DFT results

GGA-PBEsol gives the (100) surface plane of ordered Mg0.5Cd0.5F2 (space group Cmmm) (10.4 Å thin film) a mean nearest-neighbor separation of 2.029 Å, a geometric slab thickness excluding atomic radii of 9.904 Å and a shortest interatomic distance d_min of 1.922 Å. LAK gives Cl on the Te site in Pb3S2Te (space group P-3m1) (substitution level 1/4) a calculated widest DOS gap near the Fermi level EF of 0.582 eV and a calculated E_gap (HOMO-LUMO) of 0.000 eV. When SiO2 (amorphous) is measured, the ionisation energy is 9.4 eV. HSE06@PBE predicts that the (110) surface plane of orthorhombic tridymite (SiO2) (space group C2221) (4.4 Å thin film) has an ionization potential (IP) of 9.71 eV. GGA-PBE gives Cd on the In site in wurtzite InN (substitution level 1/18) (remark: doubtful) a net spin magnetization integrated over the cell of 0.398 Bohr magnetons and a maximum site-projected spin moment of 0.037 Bohr magnetons.